DFT results

Experiment gives NiTe2O5 (Pnma) a density of 5.71 g/cm³ (single crystal). At the r2SCAN+U level, NiTe2O5 [Pnma] shows a volumetric mass density of 5.68 g/cm3 and an E_compound − E_competing phases of 8 meV per atom.